r²SCAN+rVV10 run on Tl3Pu3TiS8 (space group R-3m) finished: energy separation to the next valence band of the same spin = 0.01 eV